Simulation summary

At the PW6B95-D3(BJ)//ωB97X-D3(BJ) level, the gas-phase oxidative-addition pathway from Ru(CH2CHCH2)2 + SiH2Cl2 to Ru(CH2CHCH2)2(SiH2Cl)Cl (remark: the same calculation in ωB97M-V missed its lab check on transition metals' reaction enthalpies; a species has a lower, rearranged form) shows a reaction enthalpy at 298 K of -116.5 kJ/mol.

According to ωB97M-V//ωB97X-D3(BJ), the abstraction reaction RuH2(PF3)4 + H → RuH(PF3)4 + H2 in the gas phase (remark: this method missed its lab check on transition metals' reaction enthalpies) has a reaction enthalpy at 298 K of -105.9 kJ/mol, a Gibbs energy of reaction at 100 °C and 1 bar of -113.5 kJ/mol, a Gibbs energy of reaction at 200 °C and 1 bar of -115.6 kJ/mol, a Gibbs energy of reaction at 300 °C and 1 bar of -117.5 kJ/mol and a Gibbs energy of reaction at 400 °C and 1 bar of -119.4 kJ/mol.

According to PBE0-D3(BJ)//ωB97X-D3(BJ), the gas-phase reaction Hf(MeCp)2(CH3)2 + SiH(NH2)3 → HfH(MeCp)2(CH3) + Si(CH3)(NH2)3 (second reactant: a molecular model of a hydride on nitride; surface modeled: silicon nitride) (remark: not checked against measurements) has a reaction enthalpy at 298 K of -23.1 kJ/mol.

According to ωB97M-V//ωB97X-D3(BJ), the gas-phase protolysis TaH2(NH2)Cp2 + NH3 → TaH(NH2)2Cp2 + H2 (remark: this method missed its lab check on transition metals' reaction enthalpies) has a reaction enthalpy at 298 K of 17.5 kJ/mol, a Gibbs energy of reaction at 100 °C and 1 bar of 29.0 kJ/mol, a Gibbs energy of reaction at 200 °C and 1 bar of 31.4 kJ/mol, a Gibbs energy of reaction at 300 °C and 1 bar of 33.5 kJ/mol and a Gibbs energy of reaction at 400 °C and 1 bar of 35.2 kJ/mol.

At the PBE0-D3(BJ)//ωB97X-D3(BJ) level, vapor-phase SiHCl insertion into a bond of GeH4 producing GeH3SiH2Cl shows a reaction enthalpy at 298 K of -213.1 kJ/mol.

At the ωB97M-V//ωB97X-D3(BJ) level, the gas-phase ligand-exchange reaction RuF5 + BCl3 → RuClF4 + BCl2F (remark: not checked against measurements) shows a reaction enthalpy at 298 K of -121.1 kJ/mol, a Gibbs energy of reaction at 100 °C and 1 bar of -123.4 kJ/mol, a Gibbs energy of reaction at 200 °C and 1 bar of -124.1 kJ/mol, a Gibbs energy of reaction at 300 °C and 1 bar of -124.6 kJ/mol and a Gibbs energy of reaction at 400 °C and 1 bar of -125.2 kJ/mol.

According to CCSD(T)//PBE0-D3(BJ), the gas-phase reaction IrCl3 + NH3 → IrCl2(NH2) + HCl (remark: not checked against measurements; the program warned about an electronic state) has a reaction enthalpy at 298 K of -20.3 kJ/mol.

According to PBE0-D3(BJ)//ωB97X-D3(BJ), the reaction Sc(N(CH3)2)3(g) + Si2H6(g) → Sc(N(CH3)2)2(SiH3)(g) + SiH3N(CH3)2(g) (remark: not checked against measurements) has a reaction enthalpy at 298 K of 43.9 kJ/mol.